Ruddlesden–Popper La₂Ag₂Ti₃O₁₀ was studied in r2SCAN meta-GGA (remark: without LO-TO splitting), where its ω_max(Γ) equals 866 1/cm.
BeCO₃ (R-3c) was studied in HSE06 hybrid DFT (remark: without LO-TO splitting), where its ω_max(Γ) equals 1488 1/cm.